Simulation summary

Within r2SCAN, MgZn7Pd4O12 in P-4m2 is found to have a ρ_calc of 6.31 g/cm³, an E_hull (compound itself excluded from the hull) of 36 meV atom⁻¹ and a cohesive energy per atom of 3.97 eV atom⁻¹.

In experiments on NbS2 (rhombohedral, R3m), the density is 4.4 g/cm³ (298 K). NbS2 (niobium disulfide) in C2/m was studied in rev-vdW-DF2, where its ρ_calc equals 4.56 g/cm³, its E_hull (compound itself excluded from the hull) equals 31 meV atom⁻¹ and its D(EF) equals 0.39 per eV per atom.